DFT (r2SCAN) run on Zr9Ni2P4 in P4/mbm finished: mean atoms-in-molecules (AIM) basin volume for Zr = 16.8 Å3, mean atoms-in-molecules (AIM) basin volume for Ni = 16.2 Å3, mean atoms-in-molecules (AIM) basin volume for P = 21.1 Å3
r²SCAN+rVV10 run on Se2Cl2 in P21/c finished: enthalpy of formation = -0.29 eV per atom